Simulation summary

Ba2Ag3Al4Ge (barium silver aluminum germanide) in #115 | r2SCAN | reflectance (450 nm) 48 % | reflectance (550 nm) 56 % | reflectance (633 nm) 63 % | reflectance (650 nm) 63 %